Simulation summary

hexagonal La<sub>2</sub>PdAgGe<sub>2</sub> (space group P-6m2) by HSE → D(E) averaged from about 0.2 eV below to about 0.2 eV above E<sub>F</sub> 0.349 states/eV per atom